1. ordered In0.5Ga0.5As0.25P0.75 (P3m1, trigonal): r2SCAN calculated density 4.724 g/cc, mean nearest-neighbour (NN) spacing 2.446 Å, lattice parameter along the a axis 4.035 Å, unit-cell edge length c 13.39 Å, average Ga-site bond length (4 nearest neighbors) 2.432 Å
2. ordered Na0.5Li2.5H2At (C222, orthorhombic): r2SCAN+D3(BJ)-ATM (remark: without LO-TO splitting) maximum zone-center phonon frequency (no LO-TO splitting) 896 cm⁻¹